DFT results

* MoRu [Pmmn]: r²SCAN E_form 0.13 eV per atom
* B8 barium oxide: MACE-MPA-0 (machine-learned potential) volume 21.6 Å3/atom
* AgLaLi2P2 [P-3m1], +3% axial strain in the [0001] direction: HSE06 calculated Eg (direct) 0.891 eV, strain energy per atom 5.807 meV/atom, tension-positive uniaxial stress 3.365 GPa
* Li2TlBiO4 [I-42m]: HISS+SOC calculated energy gap 2.30 eV
* Cu3O6ScY2 [C2/m]: r²SCAN lattice constant a 5.933 Å, unit-cell parameter b 10.28 Å, unit-cell parameter c 6.005 Å, theoretical density 4.893 g/cc, mean NN distance 1.916 Å, conventional-cell β 109.2 degrees
* ordered Cs1.5K0.5LiP [Pm], shear strain of +1.12% between the [001] and [010] directions: DD-RSH-CAM calculated Eg (direct) 2.000 eV
* Ni3B [R-3c], on the lattice of Ni3C: rMS-RPBEl near-Fermi-level density of states (DOS, window half-width ≈ 0.2 eV) 0.476 states/eV per atom
* TiWC [P31m]: PBEsol E_form -0.54 eV per atom